DFT results

r2SCAN meta-GGA predicts that the (100) surface of IrB [Cmcm] (6.0 Å film) has a workfunction of 5.0 eV.